Calculated properties

| Formula | Symmetry | System | Functional | Result |
|---|---|---|---|---|
| ZnPd2Sc | Fm-3m | - | DFT-r2SCAN | volume 15.8 Å³/atom |
| TlCu3O2 | P-3m1 | (0001) surface | r2SCAN+rVV10 | surface energy 0.39 J/m2 |